Simulation summary

We ran r²SCAN on Mo2PtCu (P4mm) and found that its density of states within about 0.2 eV of the Fermi level is 0.659 states/eV per atom and its mean Fermi velocity is 3.028 10⁵ m/s. We ran r2SCAN+D3(BJ) on AgLiCl₂ (P4/mmm) and found that its mean electron mass is 0.32 electron masses. We ran LDA on platinum (remark: doubtful) and found that its density of states within about 0.4 eV of the Fermi level is 1.467 states/eV per atom. When gold (-2% biaxial strain in the (001) plane) is calculated with r²SCAN, the resistivity from phonons at 300 K (in the basal plane) is 2.678 μΩ cm, the resistivity from phonons at 300 K (along c) is 2.809 μΩ cm, the electron-phonon coupling constant λ is 0.199 and the electrons' mean free path at 300 K is 32.23 nm. In experiments on unstrained Au (Fm-3m), the electron–phonon coupling constant is 0.13 (femtosecond pump-probe reflectivity). In experiments on unstrained Au (fcc, Fm-3m), the resistivity is 2.35 μΩ cm (293 K) and the resistivity is 2.2 μΩ cm (300 K). We ran PBE0 on zinc-blende CdTe (F-43m) (+1.2% biaxial strain in the (001) plane) and found that its calculated band gap is 2.04 eV. As measured, unstrained CdTe (zinc blende, F-43m) has a band gap of 1.5 eV. We ran GGA-PBE on L12-ordered CuPt₃ and found that its volume is 14.8 Å³ per atom. We ran GGA-PBEsol on gallium phosphide and found that its calculated band gap is 1.46 eV. In the lab, it shows a band gap of 2.26 eV (cubic, 300 K). We ran AM05 on NaInO2 (R-3m) (+3.6% biaxial strain in the (0001) plane, other dimensions held) and found that its energy relative to the unstrained cell is 26.23 meV/atom and its mean in-plane stress, positive in tension is 8.919 GPa. We ran GGA-PBE on PtRhRu₂ (P4mm) and found that its volume is 14.2 Å³ per atom. We ran vdW-DF-cx on ordered ZnTe₀.₇₅Se₀.₂₅ (P4̄3m) and found that its bulk modulus is 56 GPa. We ran LDA+SOC on half-Heusler NiScSb (at 10 GPa) (remark: doubtful: the gap is so narrow that the bands may be inverted) and found that its mean electron mass is 0.78 electron masses. We ran GGA-PBEsol on gamma-TiAl (P4/mmm) (at 8 GPa) and found that its density of states within about 0.2 eV of the Fermi level is 0.872 states/eV per atom, its mean Fermi velocity is 3.800 10⁵ m/s, its Drude plasma energy (mean over directions) is 5.149 eV, its Drude plasma energy (in the basal plane) is 5.318 eV, its Drude plasma energy (along c) is 4.793 eV and its resistivity times mean free path, ρλ (mean over directions) is 8.197 10⁻¹⁶ Ω m². When GaRu₂Ta₃ (P4/mmm) is calculated with MACE-MPA-0 (machine-learned potential), the elastic constant C44 is 69.40 GPa, the Poisson's ratio (Hill average) is 0.340, the longitudinal speed of sound in a polycrystal is 4.639 km/s, the transverse speed of sound in a polycrystal is 2.283 km/s and the elastic Debye temperature is 300.5 K. We ran GW (G0W0@LDA) on rock salt lithium chloride and found that its calculated band gap is 9.06 eV. In experiments on LiCl (Fm-3m), the band gap is 9.5 eV (approximate, exciton absorption not clearly separated, optical absorption). We ran PET-OMat-S (machine-learned potential) on Ti₃CN (R3m) (remark: doubtful: the cell is unstable against strain in DFT) and found that its shear modulus (Hill average) is 79.49 GPa, its Young's modulus (Hill average) is 206.3 GPa, its elastic constant C11 is 370.8 GPa, its elastic constant C12 is 84.69 GPa, its elastic constant C13 is 77.81 GPa and its elastic constant C33 is 310.4 GPa. When antifluorite Li2Te (Fm-3m) is calculated with PET-OMAD-S (machine-learned potential), the shear modulus (Hill average) is 15.36 GPa, the Young's modulus (Hill average) is 38.85 GPa, the elastic constant C11 is 43.76 GPa, the elastic constant C12 is 19.41 GPa, the elastic constant C44 is 17.94 GPa and the Poisson's ratio (Hill average) is 0.265. We ran LDA on rock salt rubidium iodide (Fm3̄m) (at 2 GPa) and found that its mean electron mass is 0.28 electron masses. When RbI (Fm-3m) at ambient pressure is measured, the electron mass is 0.72 m_e (polaron mass, low temperature, cyclotron resonance). We ran rSCAN on AsAlNP (Pmm2) (on the lattice of GaAlNP) and found that its calculated band gap is 0.00 eV. When Pb₃NBi (Pm3̄m) is calculated with GGA-PBEsol, the calculated band gap is 0.00 eV. We ran r²SCAN on AlScAs₂ (P4̄m2) and found that its energy of formation is -0.81 eV per atom. We ran MACE-MPA-0 (machine-learned potential) on L12 InPt₃ (Pm3̄m) (-1% biaxial strain in the (001) plane) and found that its energy relative to the unstrained cell is 2.054 meV/atom and its mean in-plane stress, positive in tension is -1.999 GPa. We ran PET-OMAD-S (machine-learned potential) on D0c AlPt₃ and found that its shear modulus (Hill average) is 86.75 GPa, its Young's modulus (Hill average) is 231.2 GPa, its elastic constant C11 is 374.0 GPa, its elastic constant C12 is 145.4 GPa, its elastic constant C13 is 177.6 GPa and its elastic constant C33 is 325.6 GPa. When hcp hafnium (P6₃/mmc) is calculated with GGA-PBEsol (remark: without LO-TO splitting), the top optical phonon is 104 cm⁻¹. We ran GGA-PBEsol on delafossite silver indium oxide (R3̄m) (+1.2% biaxial strain in the (0001) plane) and found that its lowest optical phonon at the zone centre (negative if imaginary) is 85.22 cm⁻¹, its mean lattice thermal conductivity at 300 K is 17.80 W/(m K), its lattice thermal conductivity across the c axis at 300 K is 15.30 W/(m K), its lattice thermal conductivity along the c axis at 300 K is 22.80 W/(m K) and its mean lattice thermal conductivity at 300 K with a single isotope of each element is 17.88 W/(m K).